Calculated properties

r²SCAN+rVV10 gives Cmcm TiSi2(021) on Fm-3m Cu(110), fit 3 a work of separation per unit area of 2.99 J/m2, a smallest cross-interface atomic separation of 2.24 Å and a work function difference (TiSi2 minus Cu) of 0.362 eV.
r²SCAN+rVV10 gives R-3m KLuS2(10-14) on Fm-3m BaF2(111) a work of separation per unit area of 0.729 J/m2, a smallest cross-interface atomic separation of 2.09 Å and an interface dipole of 0.852 eV.